Computed values

We ran r2SCAN+rVV10, against HSE06's band edges on P substituting for S (PS) in B2SeS2 (space group I41md) and found that its acceptor ionization energy of the dopant is 1.32 eV and its min(E_T − E_V, E_C − E_T) for the deepest defect level is 1.32 eV.
When S substituting for Cl (SCl) in TlCl (thallium monochloride) (space group Pm-3m) is calculated with r2SCAN+rVV10, against HSE06's band edges, the acceptor ionization energy of the dopant is 0.88 eV and the min(E_T − E_V, E_C − E_T) for the deepest defect level is 0.88 eV.